crystal & symmetry & system & method & remark & result \\
\hline
Ca-Si co-doped wurtzite GaN with 25% Ca and 25% Si on the cation sites & - & stress-free, one quasi-random Ga24Ca12Si12N48 cell, single domain & HSE & not checked against measurements & elastic constant C$_{11}$ 248 GPa; elastic constant C$_{12}$ 117 GPa; elastic constant C$_{13}$ 102 GPa; elastic constant C$_{33}$ 259 GPa; elastic constant C$_{44}$ 78 GPa \\
a-InGaZnO$_{4}$ at a low density of 5.53 g/cm³ & - & O atom (bonded to 1 Ga and 2 Zn; to 1 Ga and 3 Zn without the defect; 3.59 Å from the defect) at interstitial H (charge -1; as H on metal; nearest metals Zn at 1.6 Å, Zn at 1.7 Å, In at 2.3 Å, Ga at 3.3 Å and Zn at 3.5 Å) & r²SCAN & not checked against measurements; a learned potential made the glass; usually not the lowest form at this charge; without the cell's charged background, about 0.2 eV higher per unit of positive charge; with the core hole its sign may differ & O 1s binding energy shift in the initial-state approximation, relative to the O mean in the pristine film -0.81 eV; defect-induced initial-state shift in the O 1s binding energy of the same atom -0.34 eV \\
zinc-blende GeSi & - & P$_{\mathrm{i}}$, ordered model, charge +1 & HSE06 (partly with r2SCAN force constants) + T-matrix & not checked against measurements; from a small supercell, whose images affect the defect strongly; the real, disordered material conducts heat much less well; rough, as an atom is too loosely held to be harmonic & ν$_{res}$ for phonon scattering 0.68 THz \\
amorphous SiO$_{2}$ surface carrying 4.1 × 10¹⁴ OH/cm² & - & band of the rock of CH3 bonded to C (mixed with the rock of CH3 bonded to N; rock of CH2 bonded to C and N; the highest in wavenumber of 4 such; one mode per cell) at the reacting site after the step O-H* + Hf(NEtMe)4 → O-Hf(NEtMe)3* + HNEtMe, 1.5 nm² cell & rev-vdW-DF2 & such values missed their lab check in r2SCAN+rVV10; one small patch, and a learned potential made the glass; the product may have lower forms & harmonic vibrational wavenumber ν̃ 1194 cm⁻¹ \\
HfO$_{2}$ in the tetragonal P42/nmc structure with Y replacing 6.25% of the cations, charge-balanced by vacancies on 1.56% of the O sites & - & clamped to the polar phase's (111) plane at +3% biaxial strain, in its own lowest orientation, one quasi-random Hf30Y2O63 cell & r2SCAN+rVV10 & this method missed its lab check; the tetragonal cell is distorted, and is tetragonal only on average & ⟨ε^S⟩, static relative permittivity 27.7; static permittivity normal to the film at fixed strain, with its fourfold axis at about 55° to the film's normal 22.6; smallest principal component of the clamped static dielectric tensor 19.1; intermediate principal low-frequency dielectric constant at constant strain, ionic plus electronic 27.3; highest principal component of the static clamped-strain permittivity 36.6 \\
AlIr & Pm$\bar{3}$m & nitrogen trapped by the aluminum vacancy, N next to 3 Al and 2 Ir & RPBE on rescaled r2SCAN geometries & not checked against measurements; the real crystal is probably full of vacancies, unlike this ideal one & E$_{b}$ of interstitial N to the vacancy (no ZPE, E$_{b}$ > 0 for attraction) 0.10 eV; N–vacancy binding energy (relative to interstitial N, positive for attraction, with r2SCAN ZPE correction) 0.10 eV \\
a parallel bilayer of MoS2 midway between AbA BcB and AbA CaC stacking & - & under a vertical pressure of 2 GPa, sites lettered from the bottom, anions in capitals & r2SCAN+rVV10 & not checked against measurements & enthalpy relative to AbA BcB stacking 25.49 meV per unit cell; interlayer distance between facing atomic planes 3.000 Å \\
Bi adatom on freestanding 1T-PtSe$_{2}$ (monolayer) with an isolated Pt vacancy & - & where it lands from above & r2SCAN+rVV10 & this method missed its lab check & z − z$_{mid}$, with z$_{mid}$ the mid-plane of the sheet 2.64 Å \\
fluorinated monoclinic HfO2(001), with 7.6 bridging F per nm² & - & recoil ejection of F from the surface, kick along the outward normal to the F atom, which has 2 F-Hf bonds to the surface and is outermost, 1.06 nm² cell at 0 K & RPBE on r2SCAN geometries & not checked against measurements & energy to remove a neutral F atom to infinity without relaxation 6.78 eV \\
the gas-phase dissociative electron attachment e⁻ + ReCl4 → ReCl3 + Cl⁻ & - & - & ωB97M-V//ωB97X-D3(BJ) & not checked against measurements & 0 K thermochemical threshold energy -0.39 eV \\
regular Zn-O bond near the a-HfO$_{2}$/a-In$_{3}$GaZn$_{2}$O$_{8}$ interface & - & 0.9 Å into the amorphous HfO2 from interface 1, total charge 0, reaction: among the atoms of Zn-O + HF, a step that breaks O-H and Hf-O and forms Zn-O, O-Hf and O-H & RPBE + transition-state theory with a kT/h prefactor & one path at one site in one model; a more direct path may be much lower; more than one step, with one saddle converged; not checked against measurements & log10 of the ZPE-corrected forward rate constant in s⁻¹ at 125 °C 0.4; log10 of the ZPE-corrected forward rate constant in s⁻¹ at 400 °C 5.7; log10 k_−1 (k_−1 in s⁻¹, reverse step, ZPE-corrected) at 125 °C -6.1; log10 k_−1 (k_−1 in s⁻¹, reverse step, ZPE-corrected) at 400 °C 1.9 \\
NH$_{2}$/NH-terminated amorphous Si$_{3}$N$_{4}$ (4.3 NH$_{2}$/nm², 4.3 NH/nm²) & - & reaction [C6H4N3]* + HfCp(NMe2)3 → NMe2* + [C6H4N3]Hf(C5H5)(NMe2)2 (HfCp(NMe2)3 = (cyclopentadienyl)tris(dimethylamido)hafnium) at a full inhibitor layer of benzotriazole (bound by benzotriazole + NH2* → C6H4N3* + NH3; 3.4 per nm²), less one molecule per cell,, 1.16 nm² cell & rev-vdW-DF2//r2SCAN+rVV10 & not checked against measurements; its edge-sharing tetrahedra may be unusually reactive; one patch of a glass that a learned potential made; the slab has a lower form & apparent activation energy relative to the separated reactants 1.58 eV; activation energy E$_{a}$ referenced to the adsorbed state 2.39 eV; reaction energy from the separated reactants to the adsorbed products -1.62 eV; reaction energy to the fully separated products, referenced to the separated reactants -0.69 eV \\
clean CoSi$_{2}$(111) with the surface stacking sequence Si/Co/Si & - & F atom (bonded to Si of the surface) of reacted WF6 (split into F5W (on Co and Si) and F (on Si)), coverage 0.91 per nm² & r2SCAN ΔSCF on r2SCAN+rVV10 geometries & not checked against measurements; other products may be lower & F 1s core-electron binding energy shift (ΔCEBE) relative to F bound to W in an isolated WF$_{6}$ molecule once the adsorbate-free substrate's work function is added -3.60 eV; F 1s CLS in the initial-state approximation, relative to F bonded to W in gas-phase WF$_{6}$, after addition of the adsorbate-free slab's work function -1.33 eV; final-state term of ΔBE(F 1s) vs. F bonded to W in gas-phase WF$_{6}$, after adding the work function Φ of the adsorbate-free surface -2.27 eV \\
aqueous hydrolysis of the Si-N bond of Si(OH)$_{3}$-N(SiH$_{3}$)$_{2}$ (Si3N4 cluster model) assisted by ethylenediamine (EDA) & - & 3 further explicit waters, etchant at 1 mol/L, associative path & ωB97M-V/SMD//B3LYP-D4 & this method missed its lab check & electronic energy of the reactant complex relative to the isolated reactants -68.9 kJ mol⁻¹; ΔE$_{elec}$ of TS1 (Si–O formation, H transfer) vs. separated reactants -19.5 kJ mol⁻¹; electronic energy of intermediate 1 (adduct) referenced to the infinitely separated reactants -52.4 kJ mol⁻¹; electronic energy of the second transition state (hydrogen transfer) with respect to the isolated reactants -7.4 kJ mol⁻¹; electronic energy of the adduct intermediate IM2 with respect to the separated reactants -27.4 kJ mol⁻¹; ΔE‡_elec (separated reactants → TS3, Si–N bond rupture with H transfer) -15.2 kJ mol⁻¹ \\
Mo(N(CH3)2)4 adsorbed on Mo(110) precovered with 4.6 NH per nm² & - & 1.75 nm² cell & optB88-vdW//rev-vdW-DF2 & the same calculation in rev-vdW-DF2 missed its lab check on clean surfaces & adsorption energy E$_{ads}$ (negative = bound) -2.93 eV \\
Si(100)-p(2×2) (clean, buckled dimers) & - & surface Si atom (bonded to 3 Si, and to O of the adsorbate; 0.3 Å below the adsorbate-free surface's top heavy atom; one of 2 alike) beside reacted acetylacetone (enol) (split into C5H7O (on Si) and OH (on Si)), coverage 0.85 per nm² & r2SCAN+rVV10 & other products may be lower & min. Si-Si bond distance 2.35 Å; largest bonded Si–Si distance 2.46 Å; d(Si–O_ads) 1.66 Å \\
clean W(110) single-crystal surface & - & ordered monolayer of the thiol C10H5F17S (R-SH → RS* + ½ H2, R = 1H,1H,2H,2H-perfluorodecyl), 2.36 molecules per nm², 1 per cell & rev-vdW-DF2 & this kind of calculation missed its lab check; such changes were mostly too negative & ΔΦ -0.25 eV \\
TiN(100) (clean surface) & - & surface Ti atom (bonded to 5 N, and to Ru of the adsorbate; 0.1 Å above the adsorbate-free surface's top heavy atom) beside the adsorbed product of the step Ru(dmbd)(CO)3 → Ru(dmbd)(CO)2* + CO* (dmbd = 2,3-dimethylbutadiene), coverage 0.86 per nm² & r2SCAN ΔSCF on r2SCAN+rVV10 geometries & its lab check passed, but had no case like this; the product may have lower forms & Ti 2p3/2 chemical shift referenced to the substrate's own Ti 2p3/2 line 0.43 eV; initial-state contribution to the Ti 2p3/2 core-level shift relative to the substrate peak 0.43 eV; final-state component of the Ti 2p3/2 CLS (referenced to the substrate line) 0.00 eV \\
phosphosilicate glass (PSG) with P:Si = 1:8 (Si$_{32}$P$_{4}$O$_{74}$ model) & - & reaction Si-O + H2O → Si-OH + H-O of one molecule with one Si-O bond, at one 1.6 Å bond picked as typical, with the attacked Si bonded to 4 O, and the leaving O to 2 Si at an angle of 161° to the bond & rev-vdW-DF2 on r2SCAN+rVV10 geometries & barely checked against measurements; the glass is a bond-switching model; probably about 0.2 eV too low, to judge by coupled cluster on molecules & E(TS) − E(free molecule) − E(empty glass) 1.34 eV; activation energy relative to the molecule's lowest-energy state next to the bond 1.65 eV \\
V_N near the interfaces of Si$_{3}$N$_{4}$ on polar-terminated GaN & - & 5.3 Å into the amorphous Si3N4 from interface 2, the N face, (000-1), of GaN against Si3N4, at a site bonded to 3 Si & HSE & one site in one model; a metastable level; includes a wider rearrangement of the stack; not converged with the cell's size; this method missed its lab check & optical (vertical) defect level for charge +3 → +2, referenced to the valence band edge of GaN 3.69 eV; reorganisation energy released in charge state +2 after vertical charge transition from +3 1.66 eV; optical (vertical) defect level for charge +2 → +3, referenced to the valence band edge of GaN 0.91 eV; reorganisation energy released in charge state +3 after vertical charge transition from +2 1.12 eV; ΔQ (+3/+2) 2.7 amu^½ Å \\
one chromium atom on free-standing graphene with a six-atom hole (one ring) whose 6 rim atoms are replaced by nitrogen & - & - & r2SCAN+rVV10 & this method missed its lab check & adsorption energy at the most stable site, relative to the isolated atom (positive = bound) 4.50 eV; energy at the most stable site relative to bulk Cr -0.75 eV; ΔE at the most stable site, relative to an adatom on the defect-free sheet -4.08 eV \\
gas-phase dissociation InMe(dmp) → InMe + dmp & - & dmp: 3-dimethylaminopropyl & r2SCAN-D4//ωB97X-D3(BJ) & not checked against measurements & bond dissociation energy (BDE) at 0 K 1.49 eV \\
H added to a Zn vacancy near the interface of amorphous Al$_{2}$O$_{3}$ on amorphous InGaZn$_{4}$O$_{7}$ & - & 2.4 Å into the amorphous InGaZn4O7 from interface 1 & HSE & one site in one model; this method missed its lab check & E(+1/-1) − E$_{V}$, with E$_{V}$ of amorphous InGaZn$_{4}$O$_{7}$ 1.05 eV \\
TiO$_{2}$ in the rutile structure & - & (100) film clamped to the lattice of RhO2, space group Pnn2, the ideal rutile cell's axes & r2SCAN+rVV10 & not checked against measurements; undoped rutile TiO2 comes out much too soft & average polar displacement of Ti along a 0.000 Å; average b-axis polar displacement of titanium atoms 0.000 Å; average polar displacement of Ti along c 0.139 Å \\
aluminum–rhenium neutral-atom pair in isolation & - & lowest electronic state found, spin-unrestricted & scalar-relativistic r2SCAN & - & twice the total spin projection (2S_z) at 0.25 Å 0.00; twice the total spin projection (2S_z) at 0.3 Å 0.00; twice the total spin projection (2S_z) at 0.35 Å 0.00; twice the total spin projection (2S_z) at 0.4 Å 0.00; twice the total spin projection (2S_z) at 0.45 Å 0.00; twice the total spin projection (2S_z) at 0.5 Å 0.00 \\
Zr–O bond cleavage in ZrF$_{3}$-OZr(OH)$_{3}$ (a cluster model of ZrO$_{2}$) by H$_{2}$O$_{2}$ in aqueous solution with the reagent's O–O bond left intact & - & 3 further explicit waters, etchant at 1 mol/L, a path on which the metal first binds the new group & ωB97M-V/SMD//B3LYP-D4 & this method missed its lab check; includes the metal's uptake of water; the metal may hold too few waters; forms with a further bridge, which can be much lower, were left out & electronic energy of the reactant complex relative to the isolated reactants -134.8 kJ mol⁻¹; electronic energy of the first transition state (Zr-O bond formation) relative to the separated reactants -110.5 kJ mol⁻¹; ΔE$_{elec}$(separated reactants → IM1, bond unbroken, new metal-bound group other than H2O) -138.9 kJ mol⁻¹; electronic energy of the second transition state (hydrogen transfer) with respect to the isolated reactants -133.3 kJ mol⁻¹; relative electronic energy of intermediate 2 with the bond uncleaved and a new ligand other than water at the metal center (separated reactants = 0) -177.5 kJ mol⁻¹; electronic energy of the third transition state relative to the separated reactants (Zr-O forms and H transfer) -174.2 kJ/mol \\
reaction Al(N(CH3)2)(acac)* → Al(acac)* + N(CH3)2* on Al-terminated θ-CuAl2(001) & - & acac: acetylacetonate & r2SCAN+rVV10//rev-vdW-DF2 & this method puts whole depositions too far uphill; the surface itself rearranges & reaction energy E$_{rxn}$, non-interacting separate adsorbates 0.63 eV \\
unsupported 6-cation-layer ZrO$_{2}$ (100) slab cleaved from the monoclinic P21/c phase & - & in-plane lattice relaxed, with areas as cut, bare & LDA on r2SCAN+rVV10 geometries & not checked against measurements & surface energy σ (mean of both faces) 1.82 J/m²; ΔE vs. bulk monoclinic (P21/c) 523.3 meV per cation; unsigned vacuum potential jump ΔV$_{vac}$ between opposite faces 0.00 eV \\
HCOOH/fluorinated w-ZnO(10$\bar{1}$0) (11.9 F nm⁻²) & - & coverage 0.75 per nm², reacted: split into CHO2 (on Zn) and H (on O), 1 O-H bond opened & ωB97M-V//r2SCAN+rVV10 & not checked against measurements; the surface is metastable, as it has a lower form; other products may be lower & reactive chemisorption energy, gas-phase reference (negative = exothermic) -1.37 eV \\
gaseous HfPh(OMe)3 & - & name: trimethoxo(phenyl)hafnium & B2GP-PLYP-D3(BJ)//ωB97X-D3(BJ) & not checked against measurements; the ion is at best metastable & adiabatic electron affinity E$_{ea}$ -0.47 eV; E(neutral) − E(anion) at the anion's equilibrium geometry 0.69 eV \\
short-circuited W(110)/wurtzite Al$_{0.67}$Sc$_{0.33}$N(0001)/W(110) capacitor & - & 8 cation planes thick, ordered alloy with zigzag chains of the rarer cation, bcc W strained to fit the film, abrupt single-domain model & RPBE on r2SCAN+rVV10 geometries & not checked against measurements & out-of-plane electric field E$_{z}$ inside the film (negative if antiparallel to P) 2.8 MV/cm \\
Hf$_{7}$P$_{4}$ & C2/m & - & r2SCAN+rVV10//rev-vdW-DF2 & not checked against measurements & harmonic Gibbs free energy of formation at 200 °C from solid Hf and black phosphorus -1.168 eV per atom; harmonic Gibbs free energy of formation at 300 °C from solid Hf and black phosphorus -1.163 eV per atom; harmonic Gibbs free energy of formation at 400 °C from solid Hf and black phosphorus -1.158 eV per atom \\